[OFR2] monoclinic TiNbSi₄ (space group No. 12), tungsten-on-niobium substitution (WNb), x_W = 16.7%: density of states within about 0.4 eV of the Fermi level = 0.417 states/eV per atom
[GFN1-xTB (tight binding)] In3P2As (space group Pmm2): bulk modulus = 62 GPa
[DFT (r2SCAN)] monoclinic SiC (space group No. 8), phosphorus-on-silicon substitution (PSi) (site 7 of 7), x_P = 14.3%: lattice constant a = 24.14 Å, lattice constant b = 2.962 Å, lattice constant c = 4.227 Å, mean distance from the doped site to its 4 nearest neighbours = 1.786 Å, change in volume per atom = 0.729 %
[DFT (PBEsol)] rhombohedral ScInS₂ (space group No. 166) (remark: doubtful: the gap is so narrow that the bands may be inverted): mean electron mass = 0.95 m_e
[DFT (PBEsol)] monoclinic Sn₂OF₅ (space group No. 12), chlorine-on-oxygen substitution (ClO), 1 of 4 replaced: substitution energy = 3.24 eV
[DFT (PBEsol)] Mn₄FePtNi₄, (110)-oriented slab, slab thickness of about 9 Å, indexed in the ordered cell, Mn atoms nearest the surface replaced with Cr: mean distance to the nearest neighbour = 2.437 Å, height between the outermost atoms = 8.459 Å, distance from a replaced site to the nearest atom of the rest of the film = 2.483 Å
[r2SCAN+rVV10] tetragonal Pd₆ZnSi (space group No. 139), (100) face, 8.1 Å thick film: work function = 4.92 eV
[DFT (r2SCAN)] β-MoSi₂, tin-on-silicon substitution (SnSi), 1 of 18 replaced: lattice constant a = 4.627 Å, lattice constant c = 6.631 Å, mean distance from the doped site to its 10 nearest neighbours = 2.708 Å, change in volume per atom = 2.676 %
[r2SCAN+SOC] tetragonal HfTaAu (space group No. 129), (100) face, 6.9 Å thick film (remark: doubtful: it includes the strain energy of another functional's geometry): surface energy = 2.38 J/m2
[GFN1-xTB (tight binding)] tetragonal PtS (space group No. 84), ruthenium-on-platinum substitution (RuPt) (site 3 of 3), x_Ru = 12.5%: theoretical gap between filled and empty levels = 0.000 eV
[r2SCAN+D3(BJ)-ATM+SOC] tetragonal Sc₂ZrAl₅ (space group No. 139), (100) face, 4.1 Å thick film: work function = 3.84 eV
[PET-OMat-S (machine-learned potential)] monoclinic Ti₂TaCrN₃ (space group No. 12): energy of mixing from Ti2Cr2N3 and Ti2Ta2N3 in the I4/mmm structure = 12.53 meV/atom
[MACE-MPA-0 (machine-learned potential)] Ti4AgAu3Zn8 (space group I4/mmm): bulk modulus = 113 GPa
[DFT (r2SCAN)] orthorhombic Fe₃PtNi₂ (space group No. 51), (100) face, 3.6 Å thick film: net moment = 1.88 μB/atom
[r2SCAN+SOC] orthorhombic CsRbPdS₂ (space group No. 44), (100) face, 11.0 Å thick film: ionization energy = 2.47 eV
[DFT (r2SCAN)] rhombohedral ordered Cd₀.₆Hg₀.₄S₀.₄Te₀.₆ (space group No. 160), (112̄0) face, 8.8 Å thick film: ionization energy = 5.56 eV